First-principles data

| Formula | System | Theory | Remark | Result |
|---|---|---|---|---|
| Ru(0001) with 4.0 F/nm² on the terrace | etch step *RuF4 + *F → RuF5(g) (the Ru is an adatom, and takes F from the terrace), 1.01 nm² cell | RPBE//r2SCAN+rVV10 | not checked against measurements; the open-shell product is less sure | overall activation energy with desorption included, taken as the largest climb from any state to a later one 2.83 eV |
| amorphous HfO<sub>2</sub> with 6.7 OH/nm² | reaction C3H7O* + H* → iPrOH at a full inhibitor layer of isopropanol (bound by iPrOH + OH* → C3H7O* + H2O; 5.0 per nm²), 1.19 nm² cell | ωB97M-V//r2SCAN+rVV10 | r2SCAN+rVV10 missed its lab check on layers' densities and losses; one patch of a glass that a learned potential made | ΔE‡ 0.63 eV; reaction energy with products adsorbed 0.15 eV; reaction energy after desorption of the gaseous product 1.26 eV; ΔE<sub>des</sub> (gaseous product) 1.11 eV |
| amorphous mixed oxide of indium, gallium and zinc in the atomic proportions 3:1:2 | Zn atom (bonded to 4 O; 3.71 Å from the defect) at interstitial H (charge -1; as H on metal; nearest metals Zn at 1.7 Å, In at 2.0 Å, Ga at 2.9 Å, Zn at 2.9 Å and Zn at 3.2 Å) | r²SCAN | such values missed their lab check; a learned potential made the glass; usually not the lowest form at this charge | zinc-67 quadrupolar coupling C_Q 15.7 MHz; asymmetry parameter η of the electric field gradient tensor 0.39 |
| clean (101) facet of anatase-phase TiO<sub>2</sub> | ordered monolayer of the phosphonic acid C12H11O3P (R-PO(OH)2 → RPO3H* + H*, R = biphenyl-4-yl, H* on a surface anion) | BEEF-vdW on rev-vdW-DF2 geometries | this kind of calculation missed its lab check; at one density or more, not every molecule is bonded to the surface; at one density or more, protons moved, so the layer isn't quite the equation's product | coverage Γ of lowest E per molecule (tested at 2.58, 3.45 and 5.17) 3.45 molecules/nm² |
| aqueous [MoCl<sub>4</sub>(H<sub>2</sub>O)<sub>2</sub>] complex | distorted octahedral, triplet | ωB97M-V/SMD//B3LYP-D4 with no outer waters | - | intrinsic atomic orbital (IAO) charge of the Mo atom 1.28 e; IAO atomic charge averaged over the Cl ligands -0.41 e; mean IAO partial charge on the H₂O ligands 0.18 e; highest IAO charge on any H atom 0.442 e; Mo atomic spin density 1.83 |
| wurtzite aluminium nitride | Re<sub>Al</sub> center | r2SCAN with HSE06 band edges | such peaks were too low in GaN | luminescence band maximum for radiative capture of an electron by the defect with charge +2 2.43 eV |
| a free-standing (11-20) film of 10 cation layers cut from wurtzite (P63mc) GaN | with 3 HF taken up on each face per 29 Å² cell | r2SCAN+rVV10 | not checked against measurements; some molecules are loosely bound and turn easily; sensitive to the arrangement of H | average net cation charge from Bader analysis in cation layer 1, counted from the termination with the higher vacuum level 1.78 e; average net cation charge from Bader analysis in cation layer 2, counted from the termination with the higher vacuum level 1.64 e; average net cation charge from Bader analysis in cation layer 3, counted from the termination with the higher vacuum level 1.62 e; average net cation charge from Bader analysis in cation layer 4, counted from the termination with the higher vacuum level 1.62 e; average net cation charge from Bader analysis in cation layer 5, counted from the termination with the higher vacuum level 1.62 e; average net cation charge from Bader analysis in cation layer 6, counted from the termination with the higher vacuum level 1.62 e |
| amorphous InGaZnO<sub>4</sub> capped with amorphous SiO<sub>2</sub> | O atom (bonded to 2 Ga at 1.94 to 2.12 Å, 1 Zn at 2.05 Å and 1 In at 2.18 Å; 6.6 Å into the amorphous InGaZnO4 from the interface) in a stack | HSE | one small model of the interface | ground-state IAO charge of O -0.89 e |